1. gas-phase TS for Al(CH3)3 + SiH(OSiH3)3 → Al(Si(OSiH3)3)(CH3)2 + CH4, singlet path; second reactant: a molecular model of a hydride; surface modeled: silica: ωB97X-D3(BJ) length of the forming H–C bond 1.50 Å, MBO of the forming H–C bond 0.34
2. SiO2(101) (α-cristobalite, 4.9 F nm⁻²), surface Si atom (bonded to F and 3 O, and to N of the adsorbate; 1.2 Å below the adsorbate-free surface's top heavy atom) beside intact adsorbed SiMe3(NMe2), surface coverage 0.61 nm⁻²: HSE06 ΔSCF on r2SCAN+rVV10 geometries (remark: its lab check passed, but had no case like this) Si 2p3/2 core-electron binding energy (CEBE) from the adsorbate-free substrate's vacuum level on a scale anchored to one measured line 109.57 eV, ΔE_B(Si 2p3/2) relative to the substrate line -0.27 eV